BEEF-vdW on rescaled rev-vdW-DF2 geometries gives the N_Si defect 3.0 Å beneath the Co/Si-terminated (100) surface of CoSi (N relaxes off the site) (remark: the same calculation in rev-vdW-DF2 missed its lab check on pure metals; the clean slab may be magnetic; run without spin, though it may be magnetic) a substitution energy (N taken from gaseous NH3 minus 3/2 H2, Si returned to solid Si) of 4.26 eV. rev-vdW-DF2 predicts that one Ru atom filling a single Si vacancy in the top atomic layer of the Si-terminated (110) facet of Mo<sub>3</sub>Si (remark: this method missed its lab check on pure metals) has a substitution energy (Ru taken from solid Ru, Si returned to solid Si) of 2.34 eV and a segregation energy (from the like site 3.2 Å deep, negative if this site is favored) of 0.65 eV. rev-vdW-DF2 gives P in place of one Si atom 1.9 Å below the Si-terminated TaSi2(10-12) surface (remark: this method missed its lab check on pure metals) a substitution energy (P taken from gaseous PH3 minus 3/2 H2, Si returned to solid Si) of -0.65 eV and a segregation energy (from the like site 4.2 Å deep, negative if this site is favored) of -0.22 eV. rev-vdW-DF2 predicts that substitutional O on one Si site 4.5 Å below the Si-terminated IrSi(011) surface (axes b < a < c) (remark: this method missed its lab check on pure metals) has a substitution energy (O taken from gaseous H2O minus H2, Si returned to solid Si) of 4.75 eV. r2SCAN+rVV10 on rescaled rev-vdW-DF2 geometries gives a single H-for-Ru substitution 4.3 Å under the terminating Al plane of RuAl(100) (H sits at the side of the vacancy, whose formation is included) (remark: the same calculation in rev-vdW-DF2 missed its lab check on pure metals) a substitution energy (H taken from gaseous ½ H2, Ru returned to solid Ru) of 1.54 eV. BEEF-vdW on rescaled rev-vdW-DF2 geometries gives the Ti_W defect 4.4 Å below the W(110) surface (remark: the same calculation in rev-vdW-DF2 missed its lab check on pure metals) a substitution energy (Ti taken from solid Ti, W returned to solid W) of -0.80 eV. r2SCAN+rVV10 on rescaled rev-vdW-DF2 geometries predicts that a single Hf-for-Ni substitution 0.7 Å under the terminating Si plane of NiSi<sub>2</sub>(111) (remark: the same calculation in rev-vdW-DF2 missed its lab check on pure metals) has a substitution energy (Hf taken from solid Hf, Ni returned to ferromagnetic solid Ni) of 1.49 eV. r2SCAN+rVV10 on rescaled rev-vdW-DF2 geometries predicts that a single B-for-Nb substitution 3.3 Å under the terminating Si plane of NbSi<sub>2</sub>(10-12) (B relaxes off the site) (remark: the same calculation in rev-vdW-DF2 missed its lab check on pure metals; metastable, as the impurity lies lower away from the site) has a substitution energy (B taken from gaseous BH3 minus 3/2 H2, Nb returned to solid Nb) of 3.18 eV. r2SCAN+rVV10 on rescaled rev-vdW-DF2 geometries predicts that Cu in place of one Rh atom 2.3 Å below the Al/Rh-terminated RhAl(110) surface (remark: the same calculation in rev-vdW-DF2 missed its lab check on pure metals) has a substitution energy (Cu taken from solid Cu, Rh returned to solid Rh) of 1.70 eV and a segregation energy (from the like site 4.3 Å deep, negative if this site is favored) of -0.43 eV. PBEsol on r2SCAN geometries predicts that Rh substituting for Zr in amorphous ZrB<sub>2</sub> (mean over sites) (remark: not checked against measurements; a learned potential made the glass) has a substitution energy (against bulk Rh and bulk Zr) of 1.41 eV. rev-vdW-DF2 predicts that the Cl_Cu defect 2.1 Å below the Cu(111) surface (remark: this method missed its lab check on pure metals) has a substitution energy (Cl taken from gaseous HCl minus ½ H2, Cu returned to solid Cu) of 2.02 eV and a segregation energy (from the like site 4.1 Å deep, negative if this site is favored) of -0.16 eV. r2SCAN+rVV10 on rescaled rev-vdW-DF2 geometries gives one Mg atom replacing one Si atom 2.5 Å under the Si-terminated (112) face of MoSi<sub>2</sub> in its tetragonal form (remark: the same calculation in rev-vdW-DF2 missed its lab check on pure metals) a substitution energy (Mg taken from solid Mg, Si returned to solid Si) of 1.40 eV and a segregation energy (from the like site 4.4 Å deep, negative if this site is favored) of -0.04 eV. BEEF-vdW on rescaled rev-vdW-DF2 geometries predicts that Cu in place of one Ni atom in the top plane of the ferromagnetic Ni(100) surface (remark: the same calculation in rev-vdW-DF2 missed its lab check on pure metals) has a substitution energy (Cu taken from solid Cu, Ni returned to ferromagnetic solid Ni) of -0.18 eV and a segregation energy (from the like site 5.2 Å deep, negative if this site is favored) of -0.33 eV. DFT-r2SCAN gives Zn substituting for Ta in amorphous Ta<sub>50</sub>Si<sub>20</sub>N<sub>30</sub> (mean over sites) (remark: not checked against measurements; a learned potential made the glass) a substitution energy (against bulk Zn and bulk Ta) of 1.61 eV. rev-vdW-DF2 gives the C_Rh defect 4.0 Å below the Rh(110) surface (C relaxes off the site) (remark: this method missed its lab check on pure metals) a substitution energy (C taken from gaseous CH4 minus 2 H2, Rh returned to solid Rh) of 3.41 eV and a segregation energy (from the like site 5.2 Å deep, negative if this site is favored) of 0.04 eV. r2SCAN+rVV10 on rescaled rev-vdW-DF2 geometries predicts that the Sb_Nb defect 2.2 Å below the Nb(110) surface (remark: the same calculation in rev-vdW-DF2 missed its lab check on pure metals) has a substitution energy (Sb taken from gaseous SbH3 minus 3/2 H2, Nb returned to solid Nb) of -2.01 eV and a segregation energy (from the like site 4.6 Å deep, negative if this site is favored) of 0.52 eV. BEEF-vdW on rescaled rev-vdW-DF2 geometries predicts that P substituting for one Ir atom 0.7 Å beneath the stepped Ir(211) surface (remark: the same calculation in rev-vdW-DF2 missed its lab check on pure metals) has a substitution energy (P taken from gaseous PH3 minus 3/2 H2, Ir returned to solid Ir) of -0.69 eV and a segregation energy (from the like site 4.6 Å deep, negative if this site is favored) of -1.86 eV. RPBE on rescaled rev-vdW-DF2 geometries predicts that the Ga_Sc defect 4.9 Å beneath the Al/Sc-terminated (111) surface of Al<sub>3</sub>Sc (remark: the same calculation in rev-vdW-DF2 missed its lab check on pure metals) has a substitution energy (Ga taken from gaseous GaH3 minus 3/2 H2, Sc returned to solid Sc) of 1.41 eV. r2SCAN+rVV10 on rescaled rev-vdW-DF2 geometries predicts that O in place of one Ti atom 4.2 Å below the TiN(100) surface (O relaxes off the site) (remark: the same calculation in rev-vdW-DF2 missed its lab check on pure metals; run without spin, though it may be magnetic) has a substitution energy (O taken from gaseous H2O minus H2, Ti returned to solid Ti) of 6.48 eV. r2SCAN+rVV10 on rescaled rev-vdW-DF2 geometries predicts that the Mg_Ru defect 0.7 Å below the Ru(10-10) surface (remark: the same calculation in rev-vdW-DF2 missed its lab check on pure metals) has a substitution energy (Mg taken from solid Mg, Ru returned to solid Ru) of -0.47 eV and a segregation energy (from the like site 4.6 Å deep, negative if this site is favored) of -1.15 eV. r2SCAN+rVV10 on rescaled rev-vdW-DF2 geometries predicts that I in place of one Ti atom 1.1 Å below the Si/Ti-terminated Ti5Si3(0001) surface (remark: the same calculation in rev-vdW-DF2 missed its lab check on pure metals; the slab may have a lower magnetic state; metastable, as a structure with a displaced host atom lies over 1 eV lower) has a substitution energy (I taken from gaseous HI minus ½ H2, Ti returned to solid Ti) of 4.86 eV and a segregation energy (from the like site 3.8 Å deep, negative if this site is favored) of -1.10 eV. RPBE on rescaled rev-vdW-DF2 geometries gives the O_Ir defect 2.3 Å beneath the Al/Ir-terminated (110) surface of IrAl (O relaxes off the site) (remark: the same calculation in rev-vdW-DF2 missed its lab check on pure metals; metastable, as the impurity lies over 1 eV lower away from the site) a substitution energy (O taken from gaseous H2O minus H2, Ir returned to solid Ir) of 2.46 eV and a segregation energy (from the like site 4.4 Å deep, negative if this site is favored) of -0.32 eV. rev-vdW-DF2 predicts that Al in place of one Co atom 3.8 Å below the Si-terminated CoSi2(111) surface (remark: this method missed its lab check on pure metals; the thin clean slab is slightly more stable with its upper planes slid) has a substitution energy (Al taken from solid Al, Co returned to ferromagnetic solid Co) of 2.41 eV. BEEF-vdW on rescaled rev-vdW-DF2 geometries gives Zn in place of one Al atom 5.3 Å below the Al-terminated Al3Ta(110) surface (remark: the same calculation in rev-vdW-DF2 missed its lab check on pure metals) a substitution energy (Zn taken from solid Zn, Al returned to solid Al) of 0.48 eV.